amorphous phase of In-Ga-Zn-O with 3:2:1 cation stoichiometry, O atom (bonded to 2 In and 1 Ga; 2.61 Å from the defect) at an O vacancy (charge +2; the missing O was bonded to 3 In and 1 Ga; nearest metals In at 2.1 Å, In at 2.5 Å, In at 2.5 Å, Ga at 2.8 Å and Ga at 3.7 Å) | r2SCAN (remark: such values missed their lab check; a learned potential made the glass) | ¹⁷O quadrupole coupling C_Q (eQV_zz/h) 5.91 MHz | EFG asymmetry parameter η 0.34